Calculated properties

lanthanum lutetium oxide (space group P3m1)
functional: DFT (r2SCAN)
remark: without LO-TO splitting
highest-frequency Γ mode without LO–TO splitting: 524 cm⁻¹

KrF$_{3}$ (space group P2$_{1}$/c), at 1.5 GPa
functional: HSE06+D3(BJ)
remark: without LO-TO splitting
highest-frequency Γ mode without LO–TO splitting: 614 cm⁻¹

ZrNbSi$_{2}$Bi$_{2}$ (space group P4mm)
functional: DFT (r2SCAN)
remark: without LO-TO splitting
highest-frequency Γ mode without LO–TO splitting: 329 cm⁻¹

Sc$_{2}$Ni$_{3}$Cu$_{3}$ (space group R32)
functional: MACE-MPA-0 (machine-learned potential)
remark: without LO-TO splitting
highest-frequency Γ mode without LO–TO splitting: 242 cm⁻¹

Ga$_{4}$Sb$_{3}$PS$_{4}$ (space group Cm)
functional: PET-OMat-S (machine-learned potential)
remark: doubtful: it relaxed to a cell whose proportions differ from the given one's by over 8%; without LO-TO splitting
highest-frequency Γ mode without LO–TO splitting: 336 cm⁻¹

Mn$_{8}$Ru$_{3}$Pd (space group P4/mmm)
functional: DFT (PBEsol)
remark: doubtful; without LO-TO splitting
highest-frequency Γ mode without LO–TO splitting: 285 cm⁻¹

LuAgSe2 (space group P-421m)
functional: PET-OMat-S+D3(BJ) (machine-learned potential)
remark: without LO-TO splitting
highest-frequency Γ mode without LO–TO splitting: 202 cm⁻¹

UH2O4 (space group Cmce), +2% biaxial strain in the (100) plane
functional: DFT (r2SCAN)
remark: without LO-TO splitting
highest-frequency Γ mode without LO–TO splitting: 3576 cm⁻¹